compound	symmetry	functional	volume [Å³ per atom]
ScIrS3	R-3	r2SCAN+rVV10	18.4
SrErAgSi3	Fmmm	DFT-r2SCAN	21.3